DFT results

- MgGaBO4 (Imma), (112) surface: r2SCAN (remark: perhaps lowered by a distortion) surface energy 0.24 J/m²
- Hf$_{4}$Sn$_{2}$N$_{3}$ (#63): r2SCAN net moment 0.00 μB per atom
- Ba$_{3}$Ca$_{4}$H$_{12}$BrCl (#174): HSE06 calculated band gap 4.15 eV
- Ca$_{3}$MnN$_{3}$ (#176), compare: structure: PBEsol against the same structure relaxed again energy in PBEsol above the lower structure in its try's report 19 meV per atom
- dicalcium stannate (#55): HSE06 calculated band gap 4.50 eV [lab value: band gap = 5.05 eV]
- Ac$_{2}$GaAlO$_{6}$ (#225), vanadium-for-gallium substitution: the study of a defect (r2SCAN, against HSE06's band edges) defect's formation energy in mid-gap, under the growth that favours it -0.06 eV
- Ca4EuO(BO3)3 (Cm): r2SCAN density 3.71 g/cm³, energy above competing phases 0 meV/atom, cohesive energy 6.33 eV/atom
- (10-11) B82 Ni$_{2}$In surface, no spin: r2SCAN surface energy 1.24 J/m²